{"formula": "Sn2Ag3Ni3", "sg": "Amm2", "xc": "MACE-MPA-0 (machine-learned potential)", "ΔH_f [eV per atom]": 0.05}
{"formula": "SiPb", "sg": "I-4m2", "xc": "PBE", "remark": "doubtful: it includes the strain energy of another functional's geometry", "ΔH_f [eV per atom]": 0.58}
{"formula": "NaCl-type tin(II) sulfide", "experiment": "SnS (Pnma): formation enthalpy = -105 kJ/mol", "xc": "PBEsol", "ΔH_f [eV per atom]": -0.46}
{"formula": "Ta2SrBaO6", "sg": "P4/mmm", "xc": "RPBE", "remark": "doubtful: it includes the strain energy of another functional's geometry", "ΔH_f [eV per atom]": -2.82}
{"formula": "Mo5W3N8", "sg": "Pmm2", "case": "Pmm2-ordered, unlike-pair fraction 56%", "xc": "LDA", "ΔH_f [eV per atom]": -0.73}
{"formula": "VLaTe4", "sg": "P2/m", "xc": "r²SCAN+D3(BJ)-ATM", "remark": "doubtful: it includes the strain energy of another functional's geometry", "ΔH_f [eV per atom]": -0.79}
{"formula": "AlCuNiCo", "sg": "I-4m2", "xc": "LAK", "remark": "doubtful: it includes the strain energy of another functional's geometry", "ΔH_f [eV per atom]": -0.10}
{"formula": "Sn2NbScF6", "sg": "Amm2", "xc": "LDA", "remark": "doubtful: it includes the strain energy of another functional's geometry", "ΔH_f [eV per atom]": -2.43}